{"compound": "indium monotelluride(101) surface", "space_group": "I4/mcm", "system": "8.1 Å thick film", "method": "PBE", "electron affinity χ [eV]": 4.02}
{"compound": "SnSi₃H", "system": "two-dimensional structure, Cl substituted for the outermost H atoms", "method": "r2SCAN", "electron affinity χ [eV]": 5.03}